Simulation summary

Calculations on one Cl atom captured by the Ta monovacancy in TaB2 (P6/mmm) (Cl next to 10 B and 2 Ta, including the vacancy's formation, Cl taken from HCl with release of H2, removed Ta referred to the pure element) with r²SCAN+rVV10 on rescaled r²SCAN geometries (remark: not checked against measurements; the real crystal is probably full of vacancies, unlike this ideal one) yield a solution energy without ZPE correction of 7.73 eV and a ZPE-corrected solution energy (ZPE from r2SCAN) of 7.73 eV.

Calculations on an excess Ir atom in non-crystalline Na2Si2O5 (charge +2, mean over cells) with PBEsol on r²SCAN geometries (remark: not checked against measurements; a learned potential made the glass; a lower path may be missing) yield an Em (10 Å, from lowest-energy site) of 3.28 eV.

With LC-ωPBE-D3(BJ)/SMD//B3LYP-D4, we obtain for acid hydrolysis of the Ge–O bond in the GeO2 cluster model Ge(OH)3-OGe(OH)3 by aqueous H3O⁺ (1 further explicit water, etchant at 1 mol/L, associative path) (remark: this method missed its lab check; with so few waters the separated reactants lie too high, so the etchant seems too reactive) a Gibbs free energy change from the separated reactants to the product complex at 25 °C of 28.0 kJ/mol.

Calculations on the etch step (*N)SiF3 + HCl(g) → *NH + SiClF3(g) (HCl breaking the last Si-N back bond; once the site has reacted with 2 HF) on NH2/NH-terminated a-Si3N4 (4.3 NH2 nm⁻², 4.3 NH nm⁻²) (at the Si that starts bonded to F at 1.57, F at 1.58, F at 1.59 and N at 1.68 Å, whose 1.68 Å bond breaks, 1.16 nm² cell) with rev-vdW-DF2//r²SCAN+rVV10 (remark: not checked against measurements; one patch of a glass that a learned potential made; one site of one small amorphous model; the reference surface relaxed to a lower form; the surface is metastable, as it has a lower form) yield an energy of reaction for the most favourable site examined, with reactants and products at infinite separation of -0.31 eV.